Task: estimate the ωB97M-V without VV10//ωB97X-D3(BJ) result for gaseous GeCl(NMe2)2 (name: chlorobis(dimethylamido)germanium).
Answer: dipole moment 2.60 D

Q: What does PBE0-D3(BJ) give for gaseous GaH3(OH2)?
A: The dipole moment is 3.58 D, the energy of the highest-lying occupied molecular orbital is -7.80 eV, the calculated H-L gap is 6.73 eV, the ZPE is 117.8 kJ/mol, the S° at T = 298 K is 297 J/(mol K) and the calculated harmonic wavenumber of the strongest IR absorption band is 760 cm^-1.

Task: estimate the ωB97M-V without VV10//ωB97X-D3(BJ) result for gaseous TaF4(OiPr) (name: tetrafluoro(isopropoxo)tantalum).
Answer: dipole moment 4.78 D

Q: What does ωB97M-V without VV10//ωB97X-D3(BJ) give for gaseous Sc(MeCp) (name: (methylcyclopentadienyl)scandium)?
A: The dipole moment is 0.34 D.

Q: What does scalar-relativistic r2SCAN give for a free pair of neutral sulfur and tin atoms (lowest electronic state located, positive if the negative end points away from Sn)?
A: The dipole at 0.25 Å internuclear separation is -0.35 D, the dipole at 0.3 Å internuclear separation is -1.90 D, the dipole at 0.35 Å internuclear separation is -2.38 D, the dipole at 0.4 Å internuclear separation is -2.67 D, the dipole at 0.45 Å internuclear separation is -2.61 D and the dipole at 0.5 Å internuclear separation is -1.99 D.

Q: What does scalar-relativistic r2SCAN give for a free pair of neutral silver and platinum atoms (lowest electronic state located, positive if the negative end points away from Pt)?
A: The dipole at 1.5 Å internuclear separation is 0.11 D, the dipole at 1.6 Å internuclear separation is -0.40 D, the dipole at 1.8 Å internuclear separation is -1.19 D, the dipole at 2 Å internuclear separation is -1.56 D, the dipole at 2.2 Å internuclear separation is -1.77 D and the dipole at 2.4 Å internuclear separation is -2.15 D.

Q: What does ωB97X-D3(BJ) give for gaseous IrO(C2H4)Cp?
A: The dipole moment is 4.45 D.

Q: What does ωB97M-V without VV10//ωB97X-D3(BJ) give for gaseous TaCl (name: tantalum monochloride) (remark: a ground state's spin is unsure)?
A: The dipole moment is 1.75 D.

Q: What does scalar-relativistic r2SCAN give for a free pair of neutral sulfur and arsenic atoms (lowest electronic state located, positive if the negative end points away from As)?
A: The dipole at 1.1 Å internuclear separation is -0.73 D, the dipole at 1.2 Å internuclear separation is -0.81 D, the dipole at 1.3 Å internuclear separation is -0.76 D, the dipole at 1.4 Å internuclear separation is -0.60 D, the dipole at 1.5 Å internuclear separation is -0.37 D and the dipole at 1.6 Å internuclear separation is -0.09 D.

Q: What does PBE0-D3(BJ) give for gaseous Zr(NMe2)3(NiPr2)?
A: The dipole moment is 0.50 D, the energy of the highest-lying occupied molecular orbital is -5.56 eV, the calculated H-L gap is 5.28 eV, the ZPE is 1149.2 kJ/mol, the S° at T = 298 K is 715 J/(mol K) and the calculated harmonic wavenumber of the strongest IR absorption band is 2956 cm^-1.

Q: What does scalar-relativistic r2SCAN give for an isolated pair of neutral Be and C atoms (lowest electronic state found, positive if the C end is positive)?
A: The dipole at 0.25 Å internuclear separation is -0.89 D, the dipole at 0.3 Å internuclear separation is -1.11 D, the dipole at 0.35 Å internuclear separation is -1.34 D, the dipole at 0.4 Å internuclear separation is -1.58 D, the dipole at 0.45 Å internuclear separation is -1.82 D and the dipole at 0.5 Å internuclear separation is -2.06 D.

Q: What does PBE0-D3(BJ) give for gaseous SbMe2(NiPr2)?
A: The dipole moment is 0.61 D, the energy of the highest-lying occupied molecular orbital is -5.74 eV, the calculated H-L gap is 5.52 eV, the ZPE is 700.5 kJ/mol, the S° at T = 298 K is 518 J/(mol K) and the calculated harmonic wavenumber of the strongest IR absorption band is 1232 cm^-1.

Q: What does PBE0-D3(BJ) give for gaseous BH2(NH2)?
A: The dipole moment is 1.91 D, the energy of the highest-lying occupied molecular orbital is -8.71 eV, the calculated H-L gap is 8.51 eV, the ZPE is 126.3 kJ/mol, the S° at T = 298 K is 228 J/(mol K) and the calculated harmonic wavenumber of the strongest IR absorption band is 624 cm^-1.

Q: What does PBE0-D3(BJ) give for gaseous Y(OAc)3?
A: The dipole moment is 0.04 D, the energy of the highest-lying occupied molecular orbital is -8.39 eV, the calculated H-L gap is 7.95 eV, the ZPE is 402.1 kJ/mol, the S° at T = 298 K is 557 J/(mol K) and the calculated harmonic wavenumber of the strongest IR absorption band is 1515 cm^-1.

Task: estimate the ωB97M-V without VV10//ωB97X-D3(BJ) result for gaseous Ir(hfac)(CO) (name: carbonyl(hexafluoroacetylacetonato)iridium).
Answer: dipole moment 1.18 D

Task: estimate the PBE0-D3(BJ) result for gaseous Sr(nacnac)2 (nacnac: N,N'-dimethyl-2,4-pentanediiminato).
Answer: dipole moment 0.01 D, energy of the highest-lying occupied molecular orbital -4.90 eV, calculated H-L gap 4.44 eV, ZPE 1006.9 kJ/mol, S° at T = 298 K 696 J/(mol K) and calculated harmonic wavenumber of the strongest IR absorption band 1545 cm^-1

Task: estimate the scalar-relativistic r2SCAN result for an isolated pair of neutral He and Ni atoms (lowest electronic state found, positive if the Ni end is positive).
Answer: dipole at 0.05 Å internuclear separation 0.69 D, dipole at 0.07 Å internuclear separation 0.89 D, dipole at 0.1 Å internuclear separation 1.03 D, dipole at 0.125 Å internuclear separation 1.09 D, dipole at 0.15 Å internuclear separation 1.15 D and dipole at 0.2 Å internuclear separation 1.26 D

Q: What does ωB97M-V without VV10//ωB97X-D3(BJ) give for gaseous IrO (name: iridium monoxide) (remark: a ground state's spin is unsure)?
A: The dipole moment is 3.24 D.

Task: estimate the ωB97M-V without VV10//ωB97X-D3(BJ) result for gaseous Ir(N2) (name: (dinitrogen)iridium).
Answer: dipole moment 1.78 D

Q: What does scalar-relativistic r2SCAN give for a free pair of neutral phosphorus and antimony atoms (lowest electronic state located, positive if the negative end points away from Sb)?
A: The dipole at 0.7 Å internuclear separation is 3.82 D, the dipole at 0.8 Å internuclear separation is 3.90 D, the dipole at 0.9 Å internuclear separation is 2.99 D, the dipole at 1 Å internuclear separation is 2.17 D, the dipole at 1.1 Å internuclear separation is 1.55 D and the dipole at 1.2 Å internuclear separation is 1.10 D.

Task: estimate the scalar-relativistic r2SCAN result for a free pair of neutral rubidium and strontium atoms (lowest electronic state located, positive if the negative end points away from Sr).
Answer: dipole at 2.2 Å internuclear separation -1.98 D, dipole at 2.4 Å internuclear separation -2.92 D, dipole at 2.6 Å internuclear separation -3.62 D, dipole at 2.8 Å internuclear separation -4.05 D, dipole at 3 Å internuclear separation -4.33 D and dipole at 3.25 Å internuclear separation -4.60 D

Task: estimate the ωB97M-V without VV10//ωB97X-D3(BJ) result for gaseous IrO2H2 (name: dihydridodioxoiridium).
Answer: dipole moment 1.92 D

Task: estimate the scalar-relativistic r2SCAN result for a free pair of neutral krypton and iridium atoms (lowest electronic state located, positive if the negative end points away from Ir).
Answer: dipole at 2.4 Å internuclear separation -2.67 D, dipole at 2.6 Å internuclear separation -2.23 D and dipole at 2.8 Å internuclear separation -1.77 D

Task: estimate the ωB97M-V without VV10//ωB97X-D3(BJ) result for gaseous PtBr3 (name: platinum tribromide).
Answer: dipole moment 1.15 D

Q: What does ωB97M-V without VV10//ωB97X-D3(BJ) give for gaseous SnF3Br (name: bromotrifluorotin)?
A: The dipole moment is 2.20 D.

Task: estimate the ωB97M-V without VV10//ωB97X-D3(BJ) result for gaseous V(OH)3 (name: trihydroxovanadium).
Answer: dipole moment 2.04 D

Task: estimate the ωB97M-V without VV10//ωB97X-D3(BJ) result for gaseous BMeBr (name: bromo(methyl)boron).
Answer: dipole moment 1.39 D

Q: What does PBE0-D3(BJ) give for gaseous ZrBr4?
A: The dipole moment is 0.00 D, the energy of the highest-lying occupied molecular orbital is -8.85 eV, the calculated H-L gap is 6.05 eV, the ZPE is 9.1 kJ/mol, the S° at T = 298 K is 397 J/(mol K) and the calculated harmonic wavenumber of the strongest IR absorption band is 317 cm^-1.

Q: What does PBE0-D3(BJ) give for gaseous YCp3(NH3)?
A: The dipole moment is 3.90 D, the energy of the highest-lying occupied molecular orbital is -5.35 eV, the calculated H-L gap is 4.56 eV, the ZPE is 761.6 kJ/mol, the S° at T = 298 K is 540 J/(mol K) and the calculated harmonic wavenumber of the strongest IR absorption band is 789 cm^-1.

Q: What does ωB97M-V without VV10//ωB97X-D3(BJ) give for gaseous InEt2Cl (name: chlorodiethylindium)?
A: The dipole moment is 3.72 D.

Q: What does ωB97X-D3(BJ) give for gaseous SiF(NH2)3?
A: The dipole moment is 2.21 D.

Task: estimate the ωB97M-V without VV10//ωB97X-D3(BJ) result for gaseous RuOBr2 (name: dibromooxoruthenium) (remark: a ground state's spin is unsure).
Answer: dipole moment 0.80 D